DFT results

rVV10 predicts that trigonal TaVCTe₂ (No. 156) has a minimum optical phonon frequency ω_min at the Γ point (imaginary modes negative) of 73.39 cm^-1.
MS2 gives trigonal ordered Sn₀.₅₆₂₅Si₀.₄₃₇₅ (No. 156) ((0001) in-plane biaxial strain of +0.75%) a DOS near E_F (about ±0.4 eV) of 0.140 states/eV per atom.
LDA gives tetragonal intermetallic MnCo₂Ni (No. 119) a c12 of 203.5 GPa, a c13 of 203.8 GPa, a c33 of 416.3 GPa, a c44 of 198.9 GPa, a maximum site-projected spin moment of 1.441 Bohr magnetons and a magnetocrystalline anisotropy K per atom (K > 0 for an easy axis) of -0.007 meV/atom.
MACE-MPA-0 (machine-learned potential) predicts that LaIn2 (P6/mmm) has an atomic volume of 28.5 Å³/atom.
r2SCAN+rVV10 predicts that monoclinic titanium zirconium molybdenum selenide Ti₂ZrMoSe₈ (No. 12) ((100) in-plane biaxial strain of +3%) has a net magnetic moment μ of 0.18 Bohr magnetons per atom.
r²SCAN gives MoCo7 (Pmmm) (on the lattice of FeCo7) a net magnetic moment μ of 1.51 Bohr magnetons per atom.
HSE gives monoclinic Al₄In₂AsPSb₄ (No. 8) (sheared by +3.38% between the [001] and [010] axes) a calculated smallest direct gap of 0.204 eV.
SevenNet-0 (machine-learned potential) gives tetragonal sodium barium iridium oxide Na₂BaIrO₄ (No. 119) a formation enthalpy of -1.55 eV per atom.